{"compound": "monoclinic HfO2", "space_group": "P21/c", "system": "Ba on Hf's site next to Si on Hf's site, charge -2, C1 symmetry, atom: the defect's Si, with 5 O as neighbours", "method": "r²SCAN", "single-atom (Einstein) wavenumber (stiffest axis, with all other atoms held) [cm-1]": 631, "single-atom (Einstein) wavenumber (middle axis, with all other atoms held) [cm-1]": 552, "single-atom (Einstein) wavenumber (softest axis, with all other atoms held) [cm-1]": 352}